Q: What does RPBE on rescaled rev-vdW-DF2 geometries give for subsurface interstitial N under the Al-terminated RuAl(100) surface (the most weakly bound atom of an adsorbed layer of 5.6 N atoms/nm² (4 per cell), with the others left on the surface, most stable site up to 2.15 Å deep) (remark: the same calculation in rev-vdW-DF2 missed its lab check on pure metals; metastable, as a structure with another adatom moved lies lower)?
A: The energy relative to the adsorbed state N* is 1.52 eV.

Task: estimate the transition-state theory on r2SCAN+rVV10 result for the reaction Ru(EtCp)* + H2 → RuH(EtCp)* + H* (with that H on an atom that held the fragment) on methylated amorphous SiO2 (a model of SiOCH), with 2.8 Si-CH3 and 1.4 OH per nm², carrying the product of O-H* + Ru(EtCp)(dmpd) → O-Ru(EtCp)* + Hdmpd (surface cell area 1.45 nm², p = 10 Pa) (remark: not checked against measurements; one patch of a glass that a learned potential made; the precursor's own reaction is doubtful; the slab may have a lower form).
Answer: Arrhenius parameter E<sub>a</sub> for the rate constant from the adsorbed state at 250 °C 0.91 eV, log10(ν / s⁻¹) of the reaction out of the adsorbed state at 250 °C 13.1, log10 of the surface reaction rate constant relative to the adsorbed state, k in s⁻¹, T = 250 °C 4.4 and log10 of the one-way (forward) rate per site in s⁻¹ at 250 °C, with no reverse reaction -1.9

Q: What does ωB97M-V//ωB97X-D3(BJ) give for the gas-phase dissociative ionization e⁻ + TaCpCl4 → TaCl4 + Cp⁺ + 2 e⁻ (remark: not checked against measurements)?
A: The thermochemical onset at 0 K is 11.19 eV.

Q: What does PBEsol ΔSCF on r2SCAN+rVV10 geometries give for a surface Cu atom (bonded to 9 Cu, and to 2 C of the adsorbate; 0.1 Å above the adsorbate-free surface's top heavy atom) beside reacted MgCp2 (split into C5H5Mg (on Cu) and C5H5 (on Cu)) on clean (111) surface of copper (at a coverage of 1.14/nm²) (remark: its lab check passed, but had no case like this; other products may be lower)?
A: The E<sub>B</sub>(Cu 2p3/2) (E<sub>F</sub> = 0, calibrated to one experimental line) is 932.75 eV and the ΔBE(Cu 2p3/2) vs. the substrate peak is -0.06 eV.